DFT results

Q: What does revPBE give for an atomically thin sheet of MoSeTe (in-plane uniaxial ε = +1.5%, ⊥ shortest lattice translation, other dimensions kept constant)?
A: The calculated lowest direct band-gap energy E_dir is 1.162 eV.

Q: What does SevenNet-l3i5 (machine-learned potential) give for ilmenite-type manganese metastannate (R-3, rhombohedral) (biaxially strained by -0.75% in the (0001) plane)?
A: The E_strain is 1.243 meV per atom and the mean in-plane normal stress in the tension-positive convention is -2.122 GPa.

Task: estimate the WC result for NbTi5C2N2 (C2, monoclinic).
Answer: density of states within about 0.2 eV of the Fermi energy 0.619 states/eV per atom

Q: What does mBJ give for Cd2HgSe3 (Imm2)?
A: The calculated lowest direct band-gap energy E_dir is 1.155 eV.